Calculated properties

According to rev-vdW-DF2, the band of the Si-O stretch of OH bonded to Si (mixed with the motion of the slab's own bonds; the lower in wavenumber of 2 such; 4 modes per cell) at the reacting site before the step O-H* + SiMe3(OEt) → O-SiMe2(OEt)* + CH4 on a-SiO2 with 4.1 surface OH sites per nm² (1.5 nm² per periodic cell) (remark: such values missed their lab check in r2SCAN+rVV10; one small patch, and a learned potential made the glass) has an intensity-weighted band centre (harmonic) of 935 1/cm.